Computed values

[r2SCAN] BaTaO3 (space group Pm-3m), neutral O vacancy: energy of a vacancy of the most electronegative element = 6.89 eV, change of the net moment by a vacancy = 0.00 μB
[r2SCAN] TlNaF4 (space group No. 141), neutral vacant F site: energy of a vacancy of the most electronegative element = 2.40 eV, change of the net moment by a vacancy = 0.00 μB
[r2SCAN] FeLuLa2O6 (space group No. 36), neutral vacant O site: energy of a vacancy of the most electronegative element = 4.68 eV, change of the net moment by a vacancy = -2 μB